We ran rev-vdW-DF2//r2SCAN+rVV10 on the reaction Cd(C2H5)* + F* → Cd vacancy + CdF(C2H5)(g) at a top Cd atom (originally bonded to 7 F) on CdF2(111) (1.50 nm² cell) (remark: not checked against measurements; a state may be metastable) and found that its ΔE_des of the etch product is 2.33 eV.